{"compound": "t-ZrO2 (101) slab in vacuum (P42/nmc, 2 cation layers)", "system": "indexed with a = 3.6 Å, b = 3.6 Å, c = 5.2 Å, coverage of 4 H2O per 45 Å² on each surface", "method": "r²SCAN on r²SCAN+rVV10 geometries", "remark": "not checked against measurements", "energy relative to the bulk monoclinic (P21/c) phase and free H2O at 0 K [meV per cation]": -170.1, "energy of the crystal that it was cut from relative to the bulk monoclinic (P21/c) phase [meV per cation]": 79.8}
{"compound": "a free-standing (110) film of 8 cation layers cut from tetragonal (P42/nmc) HfO2", "system": "indexed on a 3.6 × 3.6 × 5.2 Å cell, with 2 H2O taken up on each face per 26 Å² cell", "method": "PBEsol on r²SCAN+rVV10 geometries", "remark": "not checked against measurements; it may have no barrier to the lower form; only metastable", "energy relative to the bulk monoclinic (P21/c) phase and free H2O at 0 K [meV per cation]": 67.8}